Simulation summary

a-SiO2 with a surface OH coverage of 4.1 per nm², NH3 adsorbed on a full inhibitor layer of (dimethylamino)trimethylsilane (bound by SiMe3(NMe2) + H* → SiC3H9* + C2H7N; 2.8 per nm²), 1.45 nm² cell / transition-state theory on r²SCAN+rVV10 (remark: this method missed its lab check on layers' densities and losses; one patch of a glass that a learned potential made; the slab has a lower form) / Arrhenius parameter Ea of molecular desorption at 250 °C 0.25 eV / log10 of the desorption prefactor of the molecularly adsorbed species in s⁻¹ at 250 °C 14.9 / log10 of the rate constant for non-dissociative desorption in s⁻¹ at 150 °C 11.9 / log10 of the rate constant for non-dissociative desorption in s⁻¹ at 250 °C 12.5 / log10 of the rate constant for non-dissociative desorption in s⁻¹ at 350 °C 12.9 / log10 of the rate constant for non-dissociative desorption in s⁻¹ at 450 °C 13.1